Simulation summary

formula & symmetry & case & method & remark & result & experiment \\
\hline
CaFeCoAs₂ & I4̄m2 & - & MACE-MPA-0 (machine-learned potential) & doubtful: it relaxed to a cell whose proportions differ from the given one's by over 8% & average volume per atom 16.2 A^3/atom & - \\
orthorhombic AuPdTi$_{2}$ & Pmm2 & Ga-for-Au substitution, 12.5% Ga substitution & GGA-PBEsol & - & cell length a 2.752 Å; cell length b 4.612 Å; c lattice constant 4.894 Å; mean dopant–neighbour distance over the 12 closest atoms 2.781 Å; relative change in volume per atom -0.528 % & - \\
zirconium disulfide & - & 2D form & GGA-PBE & - & hole effective mass m$_{h}$* harmonically averaged over directions 0.264 m_e & - \\
trigonal tungsten sulfoselenide & P$\bar{3}$m1 & 2D form, number of layers: 3 & PBE+D3(BJ) & - & ⟨d$_{NN}$⟩ 2.453 Å; vertical distance between the top and bottom atoms 15.75 Å; average spacing between neighboring layers 6.246 Å & - \\
trigonal MoVN$_{2}$(10$\bar{1}$0) slab & P$\bar{3}$m1 & 7.2 Å slab & SevenNet-l3i5 (machine-learned potential) & - & surface energy 1.90 J m⁻² & - \\
LiCl & P63mc & (10-10) surface, 13.6 Å film & GGA-PBE & - & calculated minimum vertical band gap 5.768 eV & bulk LiCl (rock-salt, Fm-3m): band gap 9.5 eV (approximate) \\
monoclinic In$_{6}$As$_{5}$Sb(010) slab & Cm & 6.5 Å slab & RPBE+D3 & - & ionization potential 4.61 eV & - \\
trigonal Al$_{2}$AsSb(11$\bar{2}$0) slab & P3m1 & 8.4 Å slab & GGA-PBEsol & - & calculated bandgap 1.27 eV & - \\
tetragonal Ti$_{4}$CS(100) slab & I$\bar{4}$m2 & 8.9 Å slab & RPBE & doubtful: it includes the strain energy of another functional's geometry & surface energy 1.01 J m⁻² & - \\
HfTaSe4 & P2/m & - & rev-vdW-DF2 & - & average volume per atom 23.4 A^3/atom & - \\
cubic Al$_{2}$RhLi(110) slab & Fm$\bar{3}$m & 10.6 Å slab & r²SCAN & doubtful: it includes the strain energy of another functional's geometry & surface energy 1.46 J m⁻² & - \\
zincblende cadmium telluride(110) slab & - & 7.0 Å slab & GGA-PBE & - & ⟨d$_{NN}$⟩ 2.816 Å; distance between the top and bottom atomic planes of the slab 5.038 Å; minimum nearest-neighbour distance 2.802 Å & - \\
fluorite CdF2 & Fm-3m & - & LDA (VWN) & - & m$_{e}$* 0.36 m_e & electron mass 0.4 m_e \\
YScAlN3 & P3m1 & (11-20) surface, 9.5 Å film & HSE & - & calculated bandgap 2.01 eV & - \\
monoclinic W$_{4}$InAlLi$_{2}$O$_{16}$ & C2 & - & GGA-PBEsol & doubtful: it includes the strain energy of another functional's geometry & formation energy from the elements -2.25 eV per atom & - \\
rhombohedral Bi & R-3m & (0001) surface, 15.5 Å film & LDA & doubtful: it includes the strain energy of another functional's geometry & surface energy 0.33 J m⁻² & Bi (phase not stated): mean surface energy 0.501 J/m² (509 to 518 K) \\